Calculated properties

Sr2AuZn4Sn3 (No. 115) was studied in DFT-r2SCAN, where its unsigned quadrupole coupling constant (QCC) of Au equals 101 MHz and its highest-frequency Au NQR line equals 50.7 MHz.
YRhIrGa2 (I-4m2) was studied in DFT-r2SCAN, where its unsigned quadrupole coupling constant (QCC) of Ir equals 218 MHz and its highest-frequency Ir NQR line equals 109 MHz.
SrAu2Zn (No. 166) was studied in DFT-r2SCAN, where its unsigned quadrupole coupling constant (QCC) of Au equals 274 MHz and its highest-frequency Au NQR line equals 137 MHz.
Within DFT-r2SCAN, Ba2Cu3AuSb4 (No. 115) is found to have an unsigned quadrupole coupling constant (QCC) of Au of 30.5 MHz and a highest-frequency Au NQR line of 15.3 MHz.
Within DFT-r2SCAN, Hf2Ir3Si (R-3m) is found to have an unsigned quadrupole coupling constant (QCC) of Ir of 297 MHz and a highest-frequency Ir NQR line of 155 MHz.
Within DFT-r2SCAN, Y3Pd2Au (No. 123) is found to have an unsigned quadrupole coupling constant (QCC) of Au of 5.74 MHz and a highest-frequency Au NQR line of 2.87 MHz.
Within DFT-r2SCAN, Cs2Pa3OsO12 (No. 166) is found to have an unsigned quadrupole coupling constant (QCC) of Os of 509 MHz and a highest-frequency Os NQR line of 290 MHz.
Within DFT-r2SCAN, BaIr2Zn5 (No. 71) is found to have an unsigned quadrupole coupling constant (QCC) of Ir of 78.5 MHz and a highest-frequency Ir NQR line of 42.9 MHz.